{"formula": "NaPb", "sg": "P4/mmm", "xc": "PBEsol", "density of states within about 0.2 eV of the Fermi level [states/eV per atom]": 0.460, "mean Fermi velocity [10⁵ m/s]": 10.50, "shear modulus (Hill average) [GPa]": 14.73, "Young's modulus (Hill average) [GPa]": 37.59, "elastic constant C11 [GPa]": 58.02, "elastic constant C12 [GPa]": 15.79}
{"formula": "hexagonal CdSrP", "sg": "P-6m2", "xc": "PBE", "density of states within about 0.2 eV of the Fermi level [states/eV per atom]": 0.592, "mean Fermi velocity [10⁵ m/s]": 4.691}
{"formula": "Ta", "sg": "Im-3m", "case": "+2.4% uniaxial strain along [110], other dimensions held", "xc": "MS2", "density of states within about 0.2 eV of the Fermi level [states/eV per atom]": 1.375, "mean Fermi velocity [10⁵ m/s]": 5.752}
{"formula": "SnAl2", "sg": "Immm", "case": "at 4 GPa", "xc": "LDA", "density of states within about 0.2 eV of the Fermi level [states/eV per atom]": 0.433, "mean Fermi velocity [10⁵ m/s]": 14.32}
{"formula": "tetragonal CuPbTe2", "sg": "P4/mmm", "xc": "r2SCAN+D3(BJ)", "density of states within about 0.2 eV of the Fermi level [states/eV per atom]": 0.630}
{"formula": "trigonal Ni2CoSi6", "sg": "P-3m1", "xc": "SCAN", "density of states within about 0.2 eV of the Fermi level [states/eV per atom]": 0.167}
{"formula": "monoclinic Ni3IrSi4", "sg": "Pm", "xc": "RPBE", "density of states within about 0.2 eV of the Fermi level [states/eV per atom]": 0.275}
{"formula": "monoclinic NiPt3GeSi3", "sg": "Pm", "case": "-2% uniaxial strain along [100]", "xc": "PBE", "density of states within about 0.2 eV of the Fermi level [states/eV per atom]": 0.287}
{"formula": "orthorhombic Ni3CoB2", "sg": "Fmm2", "case": "+2% uniaxial strain along [001]", "xc": "PBEsol", "density of states within about 0.2 eV of the Fermi level [states/eV per atom]": 0.759, "spin polarisation near the Fermi level [%]": -15.00, "largest spin moment on one atom [μB]": 0.491, "energy relative to the unstrained cell [meV/atom]": 3.869, "uniaxial stress, positive in tension [GPa]": 7.022}
{"formula": "rhombohedral GeCSi6", "sg": "R3", "case": "-3% biaxial strain in the (0001) plane", "xc": "LAK", "density of states within about 0.2 eV of the Fermi level [states/eV per atom]": 0.126}
{"formula": "SrCdO2", "sg": "P4/mmm", "case": "on the lattice of SrFeO2", "xc": "r2SCAN+rVV10", "density of states within about 0.2 eV of the Fermi level [states/eV per atom]": 0.125}
{"formula": "hexagonal WZrN2", "sg": "P-6m2", "xc": "PBE", "density of states within about 0.2 eV of the Fermi level [states/eV per atom]": 0.153, "mean Fermi velocity [10⁵ m/s]": 2.757}
{"formula": "TiCu", "sg": "P-6m2", "case": "at 5 GPa", "xc": "revPBE", "density of states within about 0.2 eV of the Fermi level [states/eV per atom]": 1.172, "mean Fermi velocity [10⁵ m/s]": 2.732}
{"formula": "AlB2-type niobium diboride", "xc": "TPSS", "density of states within about 0.2 eV of the Fermi level [states/eV per atom]": 0.343, "mean Fermi velocity [10⁵ m/s]": 8.295}
{"formula": "tetragonal WGeSi", "sg": "I4mm", "case": "+1.5% biaxial strain in the (001) plane, other dimensions held", "xc": "r2SCAN", "density of states within about 0.2 eV of the Fermi level [states/eV per atom]": 0.120}
{"formula": "trigonal Ti3LiS6", "sg": "P-3m1", "case": "+1% biaxial strain in the (0001) plane", "xc": "r2SCAN", "density of states within about 0.2 eV of the Fermi level [states/eV per atom]": 0.372}